Calculated properties

InCdTeSe (P4/mmm), +3% uniaxial strain parallel to [110] by DFT-PBEsol → avg. transverse strain εT -0.604 %
Co3Rh (P-6m2), +1.2% uniaxial strain parallel to [0001] by DFT-PBEsol → avg. transverse strain εT -0.266 %
LuGaO3 (P63/mmc), -1.2% uniaxial strain along [1-100] by DFT-PBEsol → avg. transverse strain εT 0.410 %
Ga8CoY2 (P4/mmm), +2% uniaxial strain parallel to [001] by DFT-PBE → avg. transverse strain εT -0.445 %